Computed values

Q: What does PBEsol on r2SCAN geometries give for Hf migration by the vacancy mechanism in RuAl [Pm-3m] (on Al's site, paired with a vacancy of Al, rich limits set by the pure elements or spontaneous vacancies, ignoring other compounds) (remark: the same calculation in r2SCAN missed its lab check; a structure wasn't relaxed in its final electronic state; the vacancy wasn't relaxed in its final electronic state; diffusion in real samples may be far faster)?
A: The Ru-rich activation energy for diffusion via equilibrium vacancies is 5.90 eV and the Al-rich activation energy for diffusion via equilibrium vacancies is 7.15 eV.

Q: What does r²SCAN give for vacancy-assisted Hf migration in tantalum nitride [P-6m2, #187] (Ta-substitutional, in a pair with V_Ta, rich limits at Δμ_i = 0 or zero vacancy formation energy, whichever is reached first, without other compounds) (remark: this method missed its lab check; diffusion in real samples may be far faster)?
A: The Ta-rich activation energy for diffusion via equilibrium vacancies is 7.24 eV and the N-rich activation energy for diffusion via equilibrium vacancies is 4.58 eV.

Q: What does optB86b-vdW on r2SCAN geometries give for vacancy-assisted Ca migration in rhodium silicide [Pnma, #62] (Si-substitutional, in a pair with V_Si, axes chosen so that c > a > b, rich limits at Δμ_i = 0 or zero vacancy formation energy, whichever is reached first, without other compounds) (remark: the same calculation in r2SCAN missed its lab check; an upper bound; diffusion in real samples may be far faster)?
A: The Rh-rich activation energy for diffusion via equilibrium vacancies is 2.22 eV and the Si-rich activation energy for diffusion via equilibrium vacancies is 3.79 eV.

Task: estimate the PBEsol on r2SCAN geometries result for vacancy-assisted Cd migration in molybdenum monocarbide [P-6m2, #187] (C-substitutional, in a pair with V_C, rich limits at Δμ_i = 0 or zero vacancy formation energy, whichever is reached first, without other compounds) (remark: the same calculation in r2SCAN missed its lab check; an upper bound; diffusion in real samples may be far faster).
Answer: Mo-rich activation energy for diffusion via equilibrium vacancies 3.58 eV and C-rich activation energy for diffusion via equilibrium vacancies 4.03 eV